Computed values

[dielectric-dependent range-separated hybrid r2SCAN] NH2 substituting for Te in freestanding monolayer 2H-MoTe2 (remark: such values missed their lab check): charge-state transition level (+1/0) referenced to the VBM = 1.04 eV, donor ionization energy (+1/0) = 0.87 eV, vacuum-aligned ε(+1/0) = -4.36 eV